Calculated properties

PBEsol run on BeHg3Te3S (#160) finished: calculated energy band gap = 0.31 eV
PBEsol0 run on SiSb2Te4 (#166), R-3m chemical order, 40% hetero-pairs finished: calculated energy band gap = 1.06 eV